r²SCAN run on K4NiSn4 [P42/n] finished: net magnetization = 0.00 μB/atom
r²SCAN run on MnNi₄P [Pmn2₁] finished: cell volume per atom = 11.3 Å³/atom